DFT results

r2SCAN+rVV10 run on CsRbGeTeS2 (C2/m) finished: mean net atomic charge of Cs from Bader analysis = 0.80 e, mean net atomic charge of Rb from Bader analysis = 0.82 e, mean net atomic charge of Ge from Bader analysis = 1.15 e, mean net atomic charge of Te from Bader analysis = -0.79 e, mean net atomic charge of S from Bader analysis = -0.99 e
r2SCAN run on CuScZrS4 (Imma) finished: mean net atomic charge of Cu from Bader analysis = 0.63 e, mean net atomic charge of Sc from Bader analysis = 1.85 e, mean net atomic charge of Zr from Bader analysis = 2.18 e, mean net atomic charge of S from Bader analysis = -1.17 e
r2SCAN run on BaOsGa3 (Pm-3m) finished: mean net atomic charge of Ba from Bader analysis = 1.12 e, mean net atomic charge of Os from Bader analysis = -1.28 e, mean net atomic charge of Ga from Bader analysis = 0.06 e
r2SCAN+rVV10 run on Ba3Sb (Pnma) finished: mean net atomic charge of Ba from Bader analysis = 0.66 e, mean net atomic charge of Sb from Bader analysis = -1.98 e
r2SCAN+rVV10 run on K2HgSnTe4 (I-42m) finished: mean net atomic charge of K from Bader analysis = 0.80 e, mean net atomic charge of Hg from Bader analysis = 0.18 e, mean net atomic charge of Sn from Bader analysis = 0.81 e, mean net atomic charge of Te from Bader analysis = -0.65 e
r2SCAN run on Sr2CaPdPt6B2 (R-3m) finished: mean net atomic charge of Sr from Bader analysis = 1.36 e, mean net atomic charge of Ca from Bader analysis = 1.45 e, mean net atomic charge of Pd from Bader analysis = -0.51 e, mean net atomic charge of Pt from Bader analysis = -0.73 e, mean net atomic charge of B from Bader analysis = 0.36 e
r2SCAN run on GdCu2Ge2 (I4/mmm) finished: mean net atomic charge of Gd from Bader analysis = 1.58 e, mean net atomic charge of Cu from Bader analysis = -0.16 e, mean net atomic charge of Ge from Bader analysis = -0.63 e
r2SCAN run on Nd3Pt2 (R-3) finished: mean net atomic charge of Nd from Bader analysis = 1.30 e, mean net atomic charge of Pt from Bader analysis = -1.95 e
r2SCAN run on Ca2Mg5Zn2Al (P4/mbm) finished: mean net atomic charge of Ca from Bader analysis = 1.28 e, mean net atomic charge of Mg from Bader analysis = 0.85 e, mean net atomic charge of Zn from Bader analysis = -2.42 e, mean net atomic charge of Al from Bader analysis = -1.99 e
r2SCAN+rVV10 run on LaAt2Br (Cmcm) finished: mean net atomic charge of La from Bader analysis = 1.85 e, mean net atomic charge of At from Bader analysis = -0.58 e, mean net atomic charge of Br from Bader analysis = -0.69 e
r2SCAN run on MgAgAu2Zn (P21/m) finished: mean net atomic charge of Mg from Bader analysis = 1.61 e, mean net atomic charge of Ag from Bader analysis = -0.20 e, mean net atomic charge of Au from Bader analysis = -0.92 e, mean net atomic charge of Zn from Bader analysis = 0.42 e
r2SCAN run on Ca2Pt3Zn (R-3m) finished: mean net atomic charge of Ca from Bader analysis = 1.38 e, mean net atomic charge of Pt from Bader analysis = -1.02 e, mean net atomic charge of Zn from Bader analysis = 0.31 e
r2SCAN run on Pd2Pt3Zn4 (P-3m1) finished: mean net atomic charge of Pd from Bader analysis = -0.24 e, mean net atomic charge of Pt from Bader analysis = -0.65 e, mean net atomic charge of Zn from Bader analysis = 0.61 e
r2SCAN run on KNa5Be8O11 (P-1) finished: mean net atomic charge of K from Bader analysis = 0.83 e, mean net atomic charge of Na from Bader analysis = 0.88 e, mean net atomic charge of Be from Bader analysis = 1.74 e, mean net atomic charge of O from Bader analysis = -1.74 e
r2SCAN run on Ba3Cu4As4 (C2/m) finished: mean net atomic charge of Ba from Bader analysis = 1.30 e, mean net atomic charge of Cu from Bader analysis = -0.02 e, mean net atomic charge of As from Bader analysis = -0.95 e
r2SCAN run on LaAg2SnSi (I4mm) finished: mean net atomic charge of La from Bader analysis = 1.53 e, mean net atomic charge of Ag from Bader analysis = -0.36 e, mean net atomic charge of Sn from Bader analysis = -0.42 e, mean net atomic charge of Si from Bader analysis = -0.39 e
r2SCAN+rVV10 run on C20H18N4 (P-1) finished: mean net atomic charge of C from Bader analysis = 0.20 e, mean net atomic charge of H from Bader analysis = 0.06 e, mean net atomic charge of N from Bader analysis = -1.30 e
r2SCAN+rVV10 run on TlSrLaBr6 (P-31c) finished: mean net atomic charge of Tl from Bader analysis = 0.73 e, mean net atomic charge of Sr from Bader analysis = 1.59 e, mean net atomic charge of La from Bader analysis = 2.02 e, mean net atomic charge of Br from Bader analysis = -0.72 e
r2SCAN run on Mn2AuC (P63/mmc) finished: mean net atomic charge of Mn from Bader analysis = 1.03 e, mean net atomic charge of Au from Bader analysis = -0.65 e, mean net atomic charge of C from Bader analysis = -1.41 e
r2SCAN+rVV10 run on S2I2O11 (Pna21) finished: mean net atomic charge of S from Bader analysis = 3.97 e, mean net atomic charge of I from Bader analysis = 2.75 e, mean net atomic charge of O from Bader analysis = -1.22 e
r2SCAN run on Ca2CoRh2Ir2B4 (Fmmm) finished: mean net atomic charge of Ca from Bader analysis = 1.40 e, mean net atomic charge of Co from Bader analysis = -0.15 e, mean net atomic charge of Rh from Bader analysis = -0.37 e, mean net atomic charge of Ir from Bader analysis = -0.81 e, mean net atomic charge of B from Bader analysis = -0.07 e
r2SCAN run on CaLa2Mg9 (R-3m) finished: mean net atomic charge of Ca from Bader analysis = 1.34 e, mean net atomic charge of La from Bader analysis = 0.80 e, mean net atomic charge of Mg from Bader analysis = -0.33 e
r2SCAN+rVV10 run on RbCdBr3 (Pnma) finished: mean net atomic charge of Rb from Bader analysis = 0.84 e, mean net atomic charge of Cd from Bader analysis = 1.09 e, mean net atomic charge of Br from Bader analysis = -0.64 e
r2SCAN run on MgPdAl2 (Cmcm) finished: mean net atomic charge of Mg from Bader analysis = 1.59 e, mean net atomic charge of Pd from Bader analysis = -3.51 e, mean net atomic charge of Al from Bader analysis = 0.96 e